DFT results

Crystal; Symmetry; Functional; Formation energy [eV per atom]
rhombohedral ThB2C; R-3m; r²SCAN+rVV10; -0.60
ZnAlAsSe; Pmm2; r²SCAN+rVV10; -0.67
cubic Al3GaN4; P-43m; r2SCAN; -1.37
hexagonal ZnCaSi; P6_3/mmc; r2SCAN; -0.53
orthorhombic RuV2Si; Pma2; r2SCAN; -0.61
cubic W2Al3Na3O12; Ia-3d; r2SCAN; -2.66
YScTe2Se2; P-1; r2SCAN; -1.52
monoclinic PtFeSb2Te2; P2_1; r2SCAN; -0.24
monoclinic Sn4AlInNa2; P2_1; r²SCAN+rVV10; -0.18
trigonal Sn4Ba2Te5S; P-3m1; r²SCAN+rVV10; -0.91
monoclinic Si2Se3; C2; r2SCAN; -0.43
orthorhombic Sn2CuNa3Ge2; Pmmn; HSE06; -0.14
Rb4Pd2PoSe2S; Pmm2; vdW-DF3-opt2; -0.85
Mg2ZnN2; P63/mmc; r2SCAN; -0.66
rhombohedral BaB4O7; R32; r2SCAN; -2.70
trigonal MgSi10C10; P3m1; HSE06; -0.21